Crystal, Space group, Case, Theory, Result
CoTeSeBr2, Pm, "wavelength: 1064, thickness: 10", "r2SCAN+rVV10, for the best-conducting or the mean polarisation", ħω_p of the lowest plasmon (most conductive polarisation or polarisation average) 4.80 eV
ZnNi(CN)4, P4/nmm, -, r²SCAN, V/N 17.1 Å³/atom
Ta2CSe2, R-3m, -, r²SCAN, rms group velocity of electrons at the Fermi energy 4.57 10⁵ m/s; mean in-plane plasma energy ħω_p from r²SCAN 2.29 eV
intermetallic Ni2BeZn, P4/mmm, -, r²SCAN, V/N 10.1 Å³/atom
BaPdF4 (barium palladium fluoride), I4/mcm, temperature: 300, r²SCAN, 4ph scattering rate Γ_4ph normalised by the total rate for heat-carrying modes at 300 K (BTE with r2SCAN force constants) 20 %; thermal-conductivity-weighted median phonon mean free path at 300 K from r2SCAN BTE calculations 28.4 nm
Bi2(OH)3F3, P-6, -, r²SCAN, formation enthalpy -1.67 eV/atom
HfTiF8, Cmmm, -, r²SCAN, clamped-ion dielectric permittivity ε(∞) 2.64
Mg2RuH4, Cmcm, "temperature: 600, bands: hse06, doping: 21", "Boltzmann transport with scattering in proportion to the density of states (r2SCAN's bands fitted to HSE06's, with spin-orbit coupling)", "Seebeck coefficient at 600 K and an electron concentration of 10²¹ cm⁻³ with a scattering rate proportional to the density of states -55 μV/K; p-type Seebeck coefficient S (p = 10²¹ cm⁻³, T = 600 K, τ⁻¹ ∝ DOS) -9 μV/K"
maleevite (BaSi2B2O8), -, -, r²SCAN, clamped-ion dielectric permittivity ε(∞) 2.74; frequency of the lowest Γ-point optical mode 76 cm⁻¹; maximum phonon frequency ω_max at Γ (with NAC) 1218 cm⁻¹
ZnGa2P4, P21, "temperature: 300, bands: hse06, carriers: holes, doping: 19", "strained cells' levels (r2SCAN, without spin-orbit coupling)", DP constant for holes 2.0 eV
CsI3, Pnma, -, time-dependent r2SCAN, main peak position of the TDDFT energy-loss function 18.3 eV
YPd5Al2, I4/mmm, -, r²SCAN, transport spin polarization (negative if minority spins dominate) 0.0 %; lowest plasma frequency ω_p along any direction 3.20 eV; plasma frequency maximized over polarization directions 4.48 eV; resistivity–mean free path product 20.9 10⁻¹⁶ Ω m²; ρλ along the best axis 17.4 10⁻¹⁶ Ω m²; ρλ along the worst axis 35.0 10⁻¹⁶ Ω m²
SbCl5, P63/mmc, -, r2SCAN+rVV10, formation enthalpy -0.88 eV/atom
BaSrBiTaO6, P21, -, "a calculation of effective masses (r2SCAN on HSE06's structure, without spin-orbit coupling)", r²SCAN mean hole effective mass m_h* 8.74 m_e; electron density-of-states effective mass 0.96 m_e; smallest principal value of the conduction-band effective mass tensor 0.70 m_e; electron effective mass in the heaviest direction 1.43 m_e; interband spacing to the next-higher band at the electron band edge 0.19 eV; density of states effective mass of holes m_dh 9.67 m_e
intermetallic ThCoIn5, P4/mmm, -, "r2SCAN, from the optical spectrum", free-carrier plasma frequency ω_p 3.60 eV
Ra2BaI3F3, P4/nmm, -, r²SCAN, static dielectric constant ε_0 9.1